Simulation summary

With TASK on r2SCAN+rVV10 geometries, we obtain for a polar Pca2_1 Hf0.5Zr0.5O2(001) slab between the N faces of two TiN(111) electrodes shorted together (8 cation planes thick, ordered alloy, rock-salt TiN strained to fit the film, abrupt single-domain model, polarization counted from cubic fluorite, with 1 O added for each outermost cation at its top interface, polarized away from the top interface) (remark: not checked against measurements; an electrode reconstructed; sensitive to spin) an out-of-plane electric field in the film (negative if it opposes the polarization) of 3.5 MV/cm.